Computed values

compound, space group, system, theory, result
CaCuIn5, P4/mmm, -, r²SCAN, density 6.808 g/cm³; mean distance to the nearest neighbour 2.917 Å; lattice constant a 4.670 Å; lattice constant c 7.579 Å; mean distance from the Cu site to its 8 nearest neighbours 2.777 Å
trigonal SrHgAsH, "P3m1, No. 156", -, r²SCAN, density 7.050 g/cm³; mean distance to the nearest neighbour 2.256 Å; lattice constant a 4.436 Å; lattice constant c 5.033 Å; mean distance from the Hg site to its first shell of neighbours 1.873 Å
trigonal SrScAu2Ga2, "P-3m1, No. 164", -, PBEsol, density 8.746 g/cm³; mean distance to the nearest neighbour 2.781 Å; lattice constant a 4.477 Å; lattice constant c 7.284 Å; mean distance from the Sc site to its 12 nearest neighbours 2.946 Å
hexagonal Ca3InAsO3, "P63/mmc, No. 194", -, r²SCAN, density 3.294 g/cm³; mean distance to the nearest neighbour 2.252 Å; lattice constant a 5.986 Å; lattice constant c 11.63 Å; mean distance from the In site to its 3 nearest neighbours 1.940 Å
hexagonal Mg3Zr, "P-6m2, No. 187", -, PBEsol, density 3.118 g/cm³; mean distance to the nearest neighbour 3.093 Å; lattice constant a 3.093 Å; lattice constant c 10.55 Å; mean distance from the Mg site to its 12 nearest neighbours 3.137 Å
monoclinic Nb2CrCN2, "Pm, No. 6", -, r²SCAN, density 7.577 g/cm³; mean distance to the nearest neighbour 2.151 Å; mean distance from Cr to its 6 nearest neighbours 2.127 Å
tetragonal ScZrAu6, "P4/mmm, No. 123", -, r²SCAN, density 14.73 g/cm³; mean distance to the nearest neighbour 2.961 Å; lattice constant a 5.991 Å; lattice constant c 4.139 Å; mean distance from the Au site to its 12 nearest neighbours 2.973 Å
cubic TiRuFeGe, "F-43m, No. 216", uniaxial [001] strain of +3%, HSE06, density 8.883 g/cm³; mean distance to the nearest neighbour 2.564 Å; shortest distance from Ge to its first shell of neighbours 2.564 Å; longest distance from Ge to its first shell of neighbours 2.564 Å; mean transverse strain -0.747 %
rhombohedral Na2MgSnBr6, "R3, No. 146", -, r²SCAN, density 3.722 g/cm³; mean distance to the nearest neighbour 2.765 Å; lattice constant a 7.261 Å; lattice constant c 19.59 Å; mean distance from the Mg site to its 6 nearest neighbours 2.708 Å
orthorhombic RbCsAuBi, "Ama2, No. 40", -, r²SCAN, density 6.115 g/cm³; mean distance to the nearest neighbour 3.183 Å; lattice constant a 7.340 Å; lattice constant b 7.969 Å; lattice constant c 11.59 Å; mean distance from the Cs site to its 15 nearest neighbours 4.217 Å
orthorhombic HfTa2NbC4, "Pmm2, No. 25", -, r²SCAN, density 12.36 g/cm³; mean distance to the nearest neighbour 2.235 Å; lattice constant a 3.187 Å; lattice constant b 4.499 Å; lattice constant c 6.385 Å; mean distance from the Nb site to its 6 nearest neighbours 2.267 Å
trigonal Ga5AlSb5As, "P3m1, No. 156", -, r²SCAN, density 5.273 g/cm³; mean distance to the nearest neighbour 2.601 Å; lattice constant a 4.269 Å; lattice constant c 21.14 Å; mean distance from the Sb site to its 4 nearest neighbours 2.640 Å
tetragonal Ta2V2WMo, "P4mm, No. 99", -, r²SCAN, density 13.17 g/cm³; mean distance to the nearest neighbour 2.685 Å; lattice constant a 3.140 Å; lattice constant c 9.512 Å; mean distance from the Mo site to its 14 nearest neighbours 2.899 Å
orthorhombic BeZn3SeTe3, "Pmm2, No. 25", -, r²SCAN, density 5.433 g/cm³; mean distance to the nearest neighbour 2.479 Å; lattice constant a 4.155 Å; lattice constant b 8.373 Å; lattice constant c 5.860 Å; mean distance from the Be site to its 4 nearest neighbours 2.418 Å
cubic LiRhNiIn, "F-43m, No. 216", -, r²SCAN, density 8.399 g/cm³; mean distance to the nearest neighbour 2.630 Å; lattice constant a 6.074 Å; mean distance from the Li site to its 8 nearest neighbours 2.630 Å
trigonal Nb2VAu9, "P-3m1, No. 164", -, PBEsol, density 16.16 g/cm³; mean distance to the nearest neighbour 2.885 Å; lattice constant a 5.780 Å; lattice constant c 7.138 Å; mean distance from V to its 12 nearest neighbours 2.892 Å; mean distance from Nb to its 12 nearest neighbours 2.901 Å